c-Si, gallium–platinum defect pair (Ga_Si–Pt_Si), in the q = -1 charge state by r²SCAN (remark: such values missed their lab check; the ground state's spin is unsure; one k-point can split like atoms by about 0.3 eV; the frozen core may make Si's shifts 10 to 20% too large) -> initial-state Si 2p core-level binding-energy shift relative to the perfect crystal (single atom 2.8 Å from the defect center, lower value of the 2 inequivalent sites at that distance) -0.18 eV, initial-state ΔEB(Si 2p) w.r.t. perfect crystal (one atom at r = 2.8 Å from defect center, higher-valued of 2 site types at this r) -0.11 eV, initial-state Si 2p core-level binding-energy shift relative to the perfect crystal (single atom 3.0 Å from the defect center, lower value of the 2 inequivalent sites at that distance) -0.88 eV, initial-state Si 2p core-level binding energy shift relative to the pristine crystal, averaged over 2 atoms at 3.0 Å from the defect center (higher value of 2 inequivalent site types at that distance) -0.52 eV, initial-state Si 2p BE shift vs. pristine bulk (one atom, 3.1 Å from defect center) -0.66 eV, average change in silicon 2p binding energy from its perfect-crystal value for 2 atoms 3.9 Å from the defect center (initial-state approximation) -0.18 eV